DFT results

Ir(111)/zircon-structured YVO4(100); r2SCAN+rVV10 with HSE06 band edges; barrier height ΦBn: 0.86 eV
orthorhombic BaPd(010)/tetragonal NbO2(101); r2SCAN+rVV10 with HSE06 band edges (remark: this method failed a lab check: a barrier's change between two metals on one substrate); barrier height ΦBn: 0.39 eV; barrier height ΦBp: 1.13 eV
(101)-oriented NiSi contact on (111)-oriented silicon, with phosphorus substituted for silicon at the interface, 1.95×10¹⁴ per cm²; r2SCAN (remark: an idealized interface; this method failed its lab check); n-type SBH: 0.41 eV; SBH for holes: 0.37 eV
tetragonal Pa(101)/monoclinic Bi2Ti4O11(100); r2SCAN+rVV10 with HSE06 band edges (remark: this method failed a lab check: a barrier's change between two metals on one substrate); barrier height ΦBn: 0.51 eV; barrier height ΦBp: 3.05 eV
Im-3m Na(100) on P63mc InN(11-20); r2SCAN+rVV10 with HSE06 band edges (remark: this method failed a lab check: a barrier's change between two metals on one substrate); barrier height ΦBn: -0.50 eV; barrier height ΦBp: 1.18 eV
cubic Ta(110)/monoclinic Nb2O5(001); r2SCAN+rVV10 with HSE06 band edges (remark: this method failed a lab check: a barrier's change between two metals on one substrate); barrier height ΦBn: 0.55 eV; barrier height ΦBp: 3.56 eV
I41md NbAs(101) on P-4m2 HgCdTe2(001) [zincblende (100)]; r2SCAN+rVV10 with HSE06 band edges (remark: this method failed a lab check: a barrier's change between two metals on one substrate); barrier height ΦBn: -0.02 eV; barrier height ΦBp: 0.45 eV
6H-SiC(000-1)–Ti3Ga interface; r2SCAN with HSE06 band edges (remark: this method failed its lab check); barrier height ΦBn: 0.44 eV; barrier height ΦBp: 2.47 eV
orthorhombic LaRh(111)/rhombohedral GeTe(11-20); r2SCAN+rVV10 with HSE06 band edges (remark: this method failed a lab check: a barrier's change between two metals on one substrate); barrier height ΦBn: 0.71 eV
InAs(100)–YSi interface; r2SCAN with HSE06 band edges (remark: this method failed a lab check: a barrier's change between two contacts on one III–V crystal; this method failed a lab check: a barrier's change between two nitrides or other such compounds on Si or Ge); barrier height ΦBn: -0.60 eV; barrier height ΦBp: 0.85 eV
monolayer GeS on a V(110) electrode; r2SCAN+rVV10 with HSE06 band edges (remark: the sheet didn't stay whole; this method failed a lab check: a barrier's change between two contacts, against spectra); barrier height ΦBn: 1.201 eV; barrier height ΦBp: 1.198 eV
Si(100)–TiSi2 interface, with Pt segregated at the interface; r2SCAN with HSE06 band edges (remark: this method failed its lab check); barrier height ΦBn: 0.63 eV; barrier height ΦBp: 0.49 eV
GaN(10-10)–MgAu interface; r2SCAN with HSE06 band edges (remark: this method failed its lab check); barrier height ΦBn: 1.04 eV; barrier height ΦBp: 2.12 eV
tetragonal CoSn2(100)/cubic HfO2(111); r2SCAN+rVV10 with HSE06 band edges (remark: this method failed a lab check: a barrier's change between two metals on one substrate); barrier height ΦBn: 1.86 eV; barrier height ΦBp: 3.57 eV
Rh(111) on AlF3(10−10) (rhombohedral trifluoride structure); r2SCAN+rVV10 with HSE06 band edges; barrier height ΦBn: 2.96 eV
4H-SiC(000-1)–YS interface; r2SCAN with HSE06 band edges (remark: this method failed its lab check); barrier height ΦBn: 2.97 eV; barrier height ΦBp: 0.17 eV
Ir(111) on Si2N2O(110) (sinoite structure); r2SCAN+rVV10 with HSE06 band edges; barrier height ΦBn: 4.49 eV
cubic CoSi(100)/orthorhombic FeAs2(101); r2SCAN+rVV10 with HSE06 band edges (remark: this method failed a lab check: a barrier's change between two metals on one substrate); barrier height ΦBn: 0.88 eV; barrier height ΦBp: 0.44 eV
W(110) on Pb-ended PbTiO3(100) (tetragonal perovskite structure); r2SCAN+rVV10 with HSE06 band edges; barrier height ΦBn: 0.55 eV
Ti2Pd on SiGe(001); r2SCAN with HSE06 band edges (remark: this method failed its lab check); barrier height ΦBn: 0.49 eV; barrier height ΦBp: 0.55 eV
cubic TbHg(111)/cubic C(111); r2SCAN+rVV10 with HSE06 band edges (remark: this method failed a lab check: a barrier's change between two metals on one substrate; 4f levels left out); barrier height ΦBn: 4.12 eV; barrier height ΦBp: 1.19 eV
C in place of Si at the interface of Er3Si5(11-21) on Si(001), 1.69×10¹⁴ per cm²; r2SCAN (remark: another sort of site lies lower; a nearly equal site gives another shift; an idealized interface; this method failed its lab check); n-type SBH: 0.49 eV; SBH for holes: 0.29 eV
Al0.6Pr0.4O1.5/4H-SiC gate stack; r2SCAN with hybrid band edges (remark: a learned potential made the glass; this method failed a lab check: barrier for electrons; 4f levels left out); electron injection barrier: 0.708 eV
4H-SiC(000-1)–Ti2Pd3 interface; r2SCAN with HSE06 band edges (remark: this method failed its lab check); barrier height ΦBn: 1.42 eV; barrier height ΦBp: 1.72 eV